Simulation summary

Task: estimate the r²SCAN+rVV10 result for the reaction O-H* + O-InEt2* → (O)2InEt* + C2H6 (later ligand exchange; following O-H* + InEt3 → O-InEt2* + C2H6; the grafted In is bonded to one O and one OH of the surface) on amorphous SiO2 with 4.1 OH per nm² (1.45 nm² cell) (remark: one patch of a glass that a learned potential made).
Answer: zero-point correction to the reaction barrier -0.13 eV and zero-point correction to the reaction energy to the separated products -0.02 eV

Task: estimate the r²SCAN+rVV10 result for the etch step (*Ge)2(*GeH)Ge(SH) + HF(g) → (*Ge)2(*GeH)GeF + H2S(g) (HF replacing SH) on dimerized Ge(100)-(2×1) with one SH at the same end of every dimer in the row and one H at the opposite end (at the Ge whose 2.27 Å bond ruptures, initially bound to S at 2.27 Å and to Ge at 2.45, 2.46 and 2.51 Å, lateral cell area 1.28 nm²).
Answer: ΔE_ZPE, adsorbed reactant to TS -0.09 eV, zero-point energy difference, transition state minus isolated reactants -0.02 eV, zero-point vibrational energy (ZPVE) correction to the pre-reaction adsorption energy 0.07 eV and ΔZPE of reaction (isolated reactants to isolated products) -0.04 eV